Q: What does r²SCAN give for the (110) surface plane of Ca$_{4}$ZnIn$_{3}$ (P4/mmm, no. 123)?
A: The r2SCAN E$_{ads}$(H$_{2}$, molecular) is -0.06 eV.

Q: What does r²SCAN give for the (010) surface of CuGeAsSe (Pmn21)?
A: The r2SCAN E$_{ads}$(H$_{2}$, molecular) is -0.07 eV.

Q: What does r²SCAN give for the (10-14) surface of RbBiSe2 (R-3m)?
A: The r2SCAN E$_{ads}$(H$_{2}$, molecular) is -0.05 eV.

Task: estimate the r²SCAN result for the (100) surface plane of perovskite cerium scandate.
Answer: r2SCAN E$_{ads}$(H$_{2}$, molecular) -0.19 eV

Task: estimate the r²SCAN result for the (0001) surface of Ga4Al2O9 (P-3c1).
Answer: r2SCAN E$_{ads}$(H$_{2}$, molecular) -0.12 eV

Task: estimate the r²SCAN result for the (110) surface plane of barium bismuth tantalate (Cmc2$_{1}$, no. 36).
Answer: r2SCAN E$_{ads}$(H$_{2}$, molecular) -0.11 eV

Q: What does r²SCAN give for the (110) surface plane of Ta$_{8}$Os (I4/mmm, no. 139)?
A: The r2SCAN E$_{ads}$(H$_{2}$, molecular) is -0.26 eV.

Task: estimate the r²SCAN result for the (10$\bar{1}$1) surface plane of Ca$_{3}$Cu$_{2}$Al$_{7}$ (R$\bar{3}$m, no. 166).
Answer: r2SCAN E$_{ads}$(H$_{2}$, molecular) -0.10 eV

Q: What does r²SCAN give for the (110) surface plane of LiCu$_{2}$Si (Fm$\bar{3}$m, no. 225)?
A: The r2SCAN E$_{ads}$(H$_{2}$, molecular) is -0.08 eV.

Task: estimate the r²SCAN result for the (10-10) surface of Na2SO3 (P-3).
Answer: r2SCAN E$_{ads}$(H$_{2}$, molecular) -0.11 eV

Q: What does r²SCAN give for the (010) surface plane of MgZn$_{2}$Te$_{3}$ (Cc, no. 9)?
A: The r2SCAN E$_{ads}$(H$_{2}$, molecular) is -0.10 eV.

Q: What does r²SCAN give for the (100) surface of Sc3Se3S (I4132)?
A: The r2SCAN E$_{ads}$(H$_{2}$, molecular) is -0.18 eV.